Within MACE-MPA-0 (machine-learned potential), β-Si3N4 in P63/m is found to have an energy relative to the P31c structure of -6.05 meV/atom.
Within RPBE, γ-Sn₃N₄ (remark: doubtful: it includes the strain energy of another functional's geometry) is found to have an energy relative to the P31c structure of -67.81 meV/atom.